Computed values

Ac2MgCrO6 (P21/c, #14) by r²SCAN+U => net magnetization 0.20 μB/atom
KVO(AsO4) (Pna21, #33) by r²SCAN+U => net magnetization 0.12 μB/atom
Zr3Co2Ir (Cmmm) by r2SCAN => net magnetization 0.46 μB/atom
C26H36CoN2O14 (P-1, #2) by r²SCAN+rVV10 => net magnetization 0.04 μB/atom
Li2Cr3(P2O7)2 (P-1) by r²SCAN+U => net magnetization 0.00 μB/atom
Ca2GdMoO6 (P21/c) by r²SCAN+U => net magnetization 0.80 μB/atom
Fe(CF3SO3)2·6H2O (P-1, #2) by r²SCAN+U+rVV10 => net magnetization 0.11 μB/atom
cesium hexafluoroosmate(V) (R-3, #148) by r2SCAN => net magnetization 0.00 μB/atom
La3ZnAl (Cmcm, #63) by r2SCAN => net magnetization 0.23 μB/atom
Fr2K4Fe2O5 (C2/m) by r²SCAN+U => net magnetization 0.00 μB/atom
PbFePa2O8 (I-4, #82) by r2SCAN => net magnetization 0.40 μB/atom
K4CrS4 (P42/nmc, #137) by r²SCAN+rVV10 => net magnetization 0.22 μB/atom
MgMn10N8 (C2/m, #12) by r2SCAN => net magnetization 0.00 μB/atom
KPbPdF6 (Imma) by r2SCAN => net magnetization 0.00 μB/atom
Ti3Pt4Al (Pmma, #51) by r2SCAN => net magnetization 0.00 μB/atom
NiPd2Pt (P4mm, #99) by r2SCAN => net magnetization 0.51 μB/atom